First-principles data

We ran MACE-MPA-0 (machine-learned potential) on trigonal Ti<sub>3</sub>CN<sub>2</sub> (P-3m1) and found that its enthalpy of formation is -1.51 eV per atom. When tetragonal PbSnNi<sub>2</sub>La (I4mm) is calculated with DFT-r2SCAN (remark: doubtful: it includes the strain energy of another functional's geometry), the enthalpy of formation is -0.41 eV per atom. When VTa5C6 (P-3m1) is calculated with PET-OMAD-S (machine-learned potential), the enthalpy of formation is -0.65 eV per atom. We ran DFT-PBEsol on rock salt cesium hydride and found that its enthalpy of formation is -0.21 eV per atom. Experimentally, it has a formation enthalpy of -12 kcal/mol (298 K). We ran DFT-PBEsol on monoclinic TiNb<sub>3</sub>C<sub>2</sub> (Cm) and found that its enthalpy of formation is -0.60 eV per atom. When rhombohedral SbB<sub>2</sub>N<sub>3</sub> (R-3c) is calculated with SCAN (remark: doubtful: it includes the strain energy of another functional's geometry), the enthalpy of formation is -0.22 eV per atom. We ran PET-MAD-S 1.6+D3(BJ) (machine-learned potential) on trigonal In<sub>8</sub>Te<sub>2</sub>Se<sub>5</sub>S (P3m1) and found that its enthalpy of formation is -0.61 eV per atom. We ran DFT-PBEsol on orthorhombic SnZrPb<sub>2</sub>O<sub>6</sub> (Pmm2) and found that its enthalpy of formation is -1.99 eV per atom.